Calculated properties

At the LAK on r²SCAN geometries level, a Zn atom (bonded to 4 O; 3.79 Å from the defect) at an O vacancy (charge +2; the missing O was bonded to 4 Zn; nearest metals Zn at 2.1 Å, Zn at 2.4 Å, Zn at 2.6 Å, Zn at 3.0 Å and Ga at 3.2 Å) in a-GaZnO (Ga:Zn = 1:5) (remark: such values missed their lab check; a learned potential made the glass; includes a lasting rearrangement of the glass) shows a zinc-67 quadrupolar coupling C_Q of -34.1 MHz.

At the HSE06 on r²SCAN geometries level, a Zn atom (bonded to 4 O; 3.10 Å from the defect) at interstitial H (charge -1; as H on metal; nearest metals Zn at 1.6 Å, Ga at 2.1 Å, Ga at 2.4 Å, Zn at 3.0 Å and Zn at 3.1 Å) in a-GaZnO (Ga:Zn = 1:1) (remark: such values missed their lab check; a learned potential made the glass; usually not the lowest form at this charge) shows a zinc-67 quadrupolar coupling C_Q of 33.0 MHz.